Calculated properties

| crystal | system | theory | remark | Hf 4f binding energy relative to gas-phase HfF4 (solid referenced to the Fermi level, gas to the vacuum level) [eV] |
|---|---|---|---|---|
| monoclinic HfO2(010) between W(110) electrodes | Hf atom (bonded to 5 O at 2.08 to 2.17 Å and 1 W at 3.18 Å; 4.3 Å from the defect's centre; 3.0 Å into the monoclinic HfO2(010) from the electrode's outer plane) at C on O's site (1.4 Å outside the electrode's outer plane) in a stack | LAK ΔSCF on r2SCAN geometries | atoms' shifts narrowly missed their lab check; one small model of the interface; atoms move off their sites; a final state screened by an electron from the metal, up to 1 eV under the poorly screened one; the oxide's binding energies are probably too high | -8.79 |